Computed values

## BaSiAs2 in C2/c
HSE06 hybrid DFT results
calculated minimum vertical gap between the valence and conduction bands: 1.26 eV
calculated band gap with SOC: 1.21 eV

## Tl2Se5 in C2/m, monoclinic
HSE06 hybrid DFT results
calculated minimum vertical gap between the valence and conduction bands: 0.83 eV
calculated band gap with SOC: 0.70 eV
calculated minimum vertical band gap in the presence of SOC: 0.77 eV

## Hg3UTe2Cl6 in P21/c
HSE06 hybrid DFT results
calculated minimum vertical gap between the valence and conduction bands: 3.16 eV

## Rb2VCl4F2 in C2/m
HSE06 hybrid DFT results
calculated minimum vertical gap between the valence and conduction bands: 3.01 eV

## KAcTeSe in R3m
HSE06 hybrid DFT results
calculated minimum vertical gap between the valence and conduction bands: 3.10 eV
calculated band gap with SOC: 2.41 eV
calculated minimum vertical band gap in the presence of SOC: 2.89 eV

## Sr3CoPtO6 in C2/c, monoclinic
HSE06 hybrid DFT results
calculated minimum vertical gap between the valence and conduction bands: 4.18 eV
calculated band gap with SOC: 4.00 eV

## InSbO3 in R3m, rhombohedral
HSE06 hybrid DFT results
calculated minimum vertical gap between the valence and conduction bands: 4.94 eV
calculated band gap with SOC: 4.18 eV
calculated minimum vertical band gap in the presence of SOC: 4.93 eV

## GdAcV2O8 in I-4m2
HSE06 hybrid DFT results
calculated minimum vertical gap between the valence and conduction bands: 4.57 eV
calculated band gap with SOC: 4.41 eV

## C10H19NO in P2_1, monoclinic
HSE06 hybrid DFT results
calculated minimum vertical gap between the valence and conduction bands: 6.42 eV
calculated band gap with SOC: 6.42 eV

## SrInMoF6 in P-31c, trigonal
HSE06 hybrid DFT results
calculated minimum vertical gap between the valence and conduction bands: 3.96 eV

## BaCr2(SeO3)4 in P-1
HSE06 hybrid DFT results
calculated minimum vertical gap between the valence and conduction bands: 4.73 eV

## rock-salt BaS
HSE06 hybrid DFT results
calculated minimum vertical gap between the valence and conduction bands: 3.25 eV
calculated band gap with SOC: 3.07 eV
observed: smallest direct gap 3.94 eV (NaCl structure, 2 K, at X), band gap 3.81 eV (NaCl type, single crystal, 2 K, indirect, X conduction band to Γ valence band)

## Sr2V3O9 in P2_1/c, monoclinic
HSE06 hybrid DFT results
calculated minimum vertical gap between the valence and conduction bands: 3.10 eV

## Sr4N2S in Cmcm, orthorhombic
HSE06 hybrid DFT results
calculated minimum vertical gap between the valence and conduction bands: 1.57 eV
calculated band gap with SOC: 1.32 eV

## Tl3Tb2BiSe6 in C2/m
r2SCAN+rVV10 results
remark: 4f levels left out
calculated minimum vertical gap between the valence and conduction bands: 1.76 eV

## C19H16N2O4 in P1, triclinic
HSE06 hybrid DFT results
calculated minimum vertical gap between the valence and conduction bands: 3.00 eV
calculated band gap with SOC: 2.72 eV